Calculated properties

According to HSE06+BSE, ordered Mg0.6Zn0.4O (space group Immm) (at p = 2 GPa) has a refractive index at 589 nm with excitons of 1.953.

According to GFN1-xTB (tight binding), Si5C (space group P3m1) has a lowest optical phonon at the zone centre (negative if imaginary) of 95.04 cm⁻¹.

At the DFT-PBEsol level, Ag2GeO3 (space group Cc) shows a formation energy of -0.80 eV per atom.

At the DFT-PBEsol level, Sb3AlNAs3 (space group Cm) shows a volume of 23.9 Å³ per atom.

According to DFT-PBEsol, VMoF6 (space group R-3) has a shear modulus (Hill average) of 26.56 GPa, a Young's modulus (Hill average) of 59.68 GPa, an elastic constant C11 of 54.73 GPa, an elastic constant C12 of -9.28 GPa, an elastic constant C13 of 26.91 GPa and an elastic constant C33 of 76.33 GPa.

According to hybrid DFT (HSE06), RbCl3 (space group R-3m) (cell parameters taken from KCl3) has a calculated smallest direct gap of 4.431 eV.

According to SevenNet-l3i5 (machine-learned potential), Mn2CoGa (space group F-43m) (+2.4% biaxial strain parallel to (111)) has a volume of 12.9 Å³ per atom.

At the DFT (r2SCAN) level, BaHgSe2 (space group Amm2) shows a lattice constant a of 4.400 Å, a lattice constant b of 11.67 Å, a lattice constant c of 9.929 Å, a density of 6.458 g/cm³, a mean distance to the nearest neighbour of 2.739 Å and a shortest distance from Se to its first shell of neighbours of 2.482 Å.